RuSi in P63/mmc was studied in HSE06 (remark: doubtful: it includes the strain energy of another functional's geometry), where its ΔE relative to P4/nmm equals 66.77 meV/atom.